r2SCAN predicts that Al on N's site in wurtzite AlN in P63mc (net spin 3 μB at charge +1 and 2 μB at charge 0) (remark: the carrier changes its orbital on the way; from an extrapolated curve; such barriers missed their lab check, and real ones can be far lower) has a classical e⁻ capture barrier (CCD curve crossing, q_initial = +1) of 0.49 eV.
HSE06-D3(BJ)//r2SCAN+rVV10 predicts that the reaction H2S(g) → SH* + H* (dissociative adsorption; SH goes to the Ga atom and H to the P atom) at the two atoms of one dimer (bare Ga and bare P) on clean GaP(001)-(2×4) mixed-dimer reconstruction (2.36 nm² cell) (remark: its k-points omit Γ, so the gap may be too wide) has a calculated electronic gap of the thin slab model with its surface states prior to the reaction step of 1.94 eV, a highest occupied level of the slab relative to the vacuum level before the reaction of -5.05 eV, an E_LUMO of the slab vs. vacuum (before the step) of -3.12 eV, a calculated transition-state bandgap of the thin slab with surface states included of 1.95 eV and a calculated thin-slab E_g including surface states in the adsorbed-product state of 1.92 eV.
rev-vdW-DF2 predicts that the band of the bend of OH bonded to Hf and Si (one mode per cell) at the reacting site after the step O-SiMe3* + HfCl4 → O-HfCl3* + SiMe3Cl (earlier: SiMe3(NMe2) binds at O-H and loses NMe2 as HNMe2) on α-cristobalite SiO2(101) with 4.9 single silanols per nm² (1.6 nm² cell) (remark: such values missed their lab check in r2SCAN+rVV10; the product may have lower forms) has a harmonic frequency of 1124 cm^-1.
ωB97M-V/C-PCM//B3LYP-D4 gives the aqueous cleavage of the Si-Ge bond of SiH2(GeH3)-GeH3 (a cluster model of SiGe) by HF (1 further explicit water, etchant at 1 mol/L, associative path) (remark: this method missed its lab check; the change with temperature is unreliable; ωB97M-V's barriers for Ge and SiGe are far above those from measured etch rates) a log10 of the Eyring rate constant per bond (s⁻¹) at 80 °C and 1 M etchant of -12.1.